Computed values

[r2SCAN] LiVMoN3 (P63mc): ΔHf = -0.9 eV/atom
[r²SCAN+rVV10] PH2F3 (Imm2, #44): ΔHf = -1.7 eV/atom